First-principles data

| Crystal | System | Method | Remark | Result |
|---|---|---|---|---|
| the aqueous cleavage of the Si-O bond of SiF3-OAs(OH)2 (a cluster model of arsenic-doped oxide) by F⁻ | 3 further explicit waters, etchant at 1 mol/L, associative path | ωB97M-V/SMD//B3LYP-D4 | this method missed its lab check; the change with temperature is unreliable | free energy of activation ΔG_act (80 °C, max. rise from reactants or any prior minimum) 42.1 kJ mol⁻¹; per-bond log10 TST rate (rate in s⁻¹) for 1 M etchant at T = 80 °C 6.6 |
| aqueous cleavage of the Si-C bond of Si(OH)3-C2H5 (a cluster model of a low-k film, as made or after a plasma) by water | 3 further explicit waters, in pure water, dissociative path | ωB97M-V/SMD//B3LYP-D4 | this method missed its lab check; the change with temperature is unreliable | free energy of activation ΔG_act (80 °C, max. rise from reactants or any prior minimum) 215.2 kJ mol⁻¹; log₁₀(k_TST/s⁻¹) per bond (pure H₂O, 80 °C) -19.0; free energy of activation ΔG_act (160 °C, max. rise from reactants or any prior minimum) 229.5 kJ mol⁻¹; log₁₀(k_TST/s⁻¹) per bond (pure H₂O, 160 °C) -14.7 |
| wet-etch step in which aqueous HF₂⁻ breaks the Si-Ge bond of the SiGe cluster model SiF₃-GeH₃ | 1 M etchant, 3 more waters treated explicitly, associative channel | ωB97M-V/SMD//B3LYP-D4 | this method missed its lab check; the change with temperature is unreliable; ωB97M-V's barriers for Ge and SiGe are far above those from measured etch rates | free energy of activation ΔG_act (80 °C, max. rise from reactants or any prior minimum) 38.6 kJ mol⁻¹; per-bond log10 TST rate (rate in s⁻¹) for 1 M etchant at T = 80 °C 7.2 |
| aqueous cleavage of the Si-O bond of Si(CH3)3-OSi(OH)3 (a cluster model of a silylated oxide or low-k film) by acid hydrolysis with H3O⁺ | direct reaction in 1 M etchant without forming an adduct, 3 extra explicit solvent waters | ωB97M-V/SMD//B3LYP-D4 | this method missed its lab check; the change with temperature is unreliable; probably too high, as the hydronium must stay beside the bond | free energy of activation ΔG_act (80 °C, max. rise from reactants or any prior minimum) 103.6 kJ mol⁻¹; per-bond log10 TST rate (rate in s⁻¹) for 1 M etchant at T = 80 °C -2.5; free energy of activation ΔG_act (160 °C, max. rise from reactants or any prior minimum) 118.4 kJ mol⁻¹; per-bond log10 TST rate (rate in s⁻¹) for 1 M etchant at T = 160 °C -1.3 |